PdTlTe (C2/m) by HSE06 -> computed band gap with spin-orbit coupling 0.00 eV